Simulation summary

1. Sc<sub>5</sub>Si<sub>3</sub> [P6<sub>3</sub>/mcm, #193]: PBE mean density of states in a window of roughly ±0.4 eV centred on E<sub>F</sub> 0.703 states/eV per atom
2. RuCo<sub>2</sub>NiSi<sub>8</sub> [R3m, #160], biaxial ε<sub>∥</sub> = +2%, (10-10) plane: LAK mean density of states in a window of roughly ±0.4 eV centred on E<sub>F</sub> 0.303 states/eV per atom
3. RuCoSi4 [R-3m]: PBE mean density of states in a window of roughly ±0.4 eV centred on E<sub>F</sub> 0.428 states/eV per atom
4. InCuO [Cmme, #67]: PBEsol mean density of states in a window of roughly ±0.4 eV centred on E<sub>F</sub> 0.156 states/eV per atom